First-principles data

Ni2Ru3 [Immm] by HSE06 → formation energy 0.3 eV/atom
InTaP2O8 [C2/m] by PBEsol → optical absorption threshold at 10 per micron 4.004 eV, reflectance at 589 nm 12.02 %, n(589 nm) 2.062, absorption index k at 589 nm 0.000, n(193 nm) 1.477, absorption index k at 193 nm 1.150
SnFeLaSrO6 [Pc] by PBEsol (remark: not the ground state) → formation energy -2.4 eV/atom
chalcopyrite ZnSiP2 [I-42d], +0.8% biaxial strain in the (001) plane by r²SCAN50 → theoretical direct band gap 4.003 eV [observed: unstrained ZnSiP2 (chalcopyrite, I-42d): smallest direct gap 2.96 eV (298 K, at Gamma)]
In3IrO6 [R-3] by B3PW91 → theoretical direct band gap 1.783 eV
L21 FeCo2Si, +5.4% shear strain between [001] and [110] by PBEsol+DMFT → largest lasting magnetic moment of any d shell in the paramagnetic regime 2.469 μ_B, largest instantaneous d-shell moment m_inst 2.687 μ_B
MgHf2Si2 [Immm] by PBEsol → theoretical bandgap energy 0.0 eV
CuMoNb2 [P4/mmm] by r2SCAN → stiffness matrix element C13 137.7 GPa, stiffness matrix element C33 272.9 GPa, stiffness matrix element C44 57.10 GPa, Poisson's ratio (Voigt–Reuss–Hill average) 0.347, polycrystalline P-wave velocity 5.600 km/s, polycrystalline transverse sound velocity 2.708 km/s
GeSiO4 [Fdd2], +3% uniaxial strain along [001] by HSE06 → theoretical bandgap energy 6.3 eV
AuBa2N [Cmcm], +1% biaxial strain in the (001) plane by r2SCAN → cell length a 3.913 Å, cell parameter along the b axis 20.19 Å, c 5.608 Å, density 7.282 g/cm3, average nearest-neighbor distance ⟨dNN⟩ 2.865 Å, shortest N nearest-neighbour distance 2.725 Å
La4SeS4 [C2/m] by PET-MAD-S 1.6 (machine-learned potential) (remark: without LO-TO splitting) → highest Γ-point phonon frequency 262 cm-1
FeYSr2O6 [Fm-3m] by PBEsol → formation energy -2.5 eV/atom